Simulation summary

Task: estimate the r²SCAN result for the lithium chromium bromide LiCrBr4 (P2/m).
Answer: calculated VBM–CBM gap 1.35 eV

Task: estimate the HISS result for the (110) surface of Mg3Pd2In (P4/mmm) (4.4 Å film).
Answer: calculated VBM–CBM gap 0.00 eV

Q: What does HSE give for the (0 1 0) surface of intermetallic Y3RhNi (P21/m) (7.9 Å film)?
A: The calculated VBM–CBM gap is 0.00 eV.

Task: estimate the HSE result for Pb3 Se1 Sn2 Te4 (I4/mmm).
Answer: calculated VBM–CBM gap 0.37 eV

Q: What does HSE give for the (1 0 0) surface of intermetallic Ru2Co3 (C2/m) (3.6 Å film)?
A: The calculated VBM–CBM gap is 0.00 eV.

Q: What does HSE give for NaAcPb2Se4 (I-4m2)?
A: The calculated VBM–CBM gap is 1.52 eV.

Task: estimate the OFR2 result for the (1 0 0) surface of lanthanum yttrium chromium nitride LaYCrN4 (P21/m) (10.5 Å film).
Answer: calculated VBM–CBM gap 1.23 eV

Task: estimate the r2SCAN+rVV10 result for the tin platinum oxide SnPtO4 (I41md).
Answer: calculated VBM–CBM gap 1.29 eV

Q: What does HSE give for the (1 0 1) surface of silver bismuth fluoride AgBiF4 (P4/mmm) (6.5 Å film)?
A: The calculated VBM–CBM gap is 4.49 eV.

Task: estimate the r²SCAN result for the (100) surface of SrRu2GeAs (I4mm) (8.5 Å film).
Answer: calculated VBM–CBM gap 0.00 eV

Task: estimate the HSE result for the (1 1 0) surface of magnesium indium nitride Mg4In2N (I41/amd) (4.6 Å film).
Answer: calculated VBM–CBM gap 0.00 eV

Task: estimate the r²SCAN result for a (100) thin film of intermetallic Ni2AuGa (about 9 Å thick (on the ordered crystal's own axes), with Pd for the outermost Ni).
Answer: calculated VBM–CBM gap 0.00 eV